Computed values

MACE-MPA-0 (machine-learned potential) gives Nb1 S3 Se1 Te2 W2 (space group Cm) (remark: doubtful: it includes the strain energy of another functional's geometry) an excess enthalpy over a mechanical mixture of Cm NbW2S3Te3 and Cm NbW2S3Se3 of 11.81 meV/atom.